Computed values

Compound; Symmetry; Case; Functional; Remark; Result
Au1 F1 Ra1 S1; P4/nmm; -; PET-MAD-S 1.6 (machine-learned potential); -; formation energy from the elements -2.1 eV/atom
Al1 Ga1 N5 Sc3; P1; -; LDA; -; calculated bandgap 2.7 eV
SrScPt2Ga4; Amm2; -; WC; doubtful: it includes the strain energy of another functional's geometry; formation energy from the elements -0.8 eV/atom
I4 In2 Sr1; C2/m; under 1 GPa pressure; PBEsol; -; cell volume per atom 38 Å3/atom
ScIn3N4; P-43m; -; r2SCAN; -; formation energy from the elements -0.5 eV/atom
Al1 As6 Ga2 In3; P-4m2; -; HSE06; -; calculated minimum direct band gap 0.971 eV
CdZn3TeS3; Amm2; -; PBEsol; -; "aggregate shear-wave velocity VS 2.228 km/s; θD from elastic constants 262.9 K"
N1 O3 Y4; Pm-3m; -; r2SCAN; -; formation energy from the elements -2.8 eV/atom
Al3 In1 P2 Sb2; Cm; -; HSE06; -; calculated bandgap 1.6 eV
Mn2 Se4 Sn1; Cmmm; -; HISS; -; "calculated minimum direct band gap 1.664 eV; maximum site-projected spin moment 4.637 μB"
In2 Sb2 Se3 Te3; Pm; -; rVV10; -; "average distance between Te and its 3 nearest neighbours 3.017 Å; average distance between Se and its 3 nearest neighbours 2.862 Å"
Cu3 In2; C2/m; -; PBEsol; -; cell volume per atom 16 Å3/atom
Ag2 B1 Ga1 S3 Se1; P1; -; r2SCAN+D3(BJ); -; formation energy from the elements -0.5 eV/atom
In3 Pd2 Rh1; P-3m1; -; r2SCAN+rVV10; -; cell volume per atom 17 Å3/atom
In5PAs2Sb2; C2/m; +4.5% shear strain between [001] and [010]; HISS; -; "DOS near EF (about ±0.2 eV) 0.338 states/eV per atom; E_strain 3.863 meV per atom; τ 1.127 GPa"
V2TiS5Te; P3m1; -; SOGGA; doubtful: it includes the strain energy of another functional's geometry; formation energy from the elements -0.9 eV/atom
WTiSi; Pmmn; -; PET-MAD-S 1.6 (machine-learned potential); -; formation energy from the elements -0.5 eV/atom
Cl6 Hg1 Pb1; R-3; -; r2SCAN; doubtful: two programs disagree under PBEsol; harmonic mean of the directional hole effective masses 1.972 m_e
Ag1 Al1 Li2; F-43m; -; r2SCAN; -; resistivity ρ at 300 K 7 μΩ·cm
MgNi2Al; P4/mmm; -; r2SCAN; -; θD from elastic constants 473.1 K
Hf2CrN3; Immm; -1.5% biaxial strain in the (001) plane; PBEsol+DMFT; -; "largest lasting magnetic moment of any d shell in the paramagnetic regime 2.213 μB; largest instantaneous d-electron local moment 2.669 μB"
Au1 In1 Sc1; F-43m; -; r2SCAN; -; cell volume per atom 23 Å3/atom
TiNbGe; P4/nmm; -; HSE06; -; DOS near EF (about ±0.2 eV) 0.461 states/eV per atom
Al4 As1 N1 P2; Pm; -; LDA; -; cell volume per atom 18 Å3/atom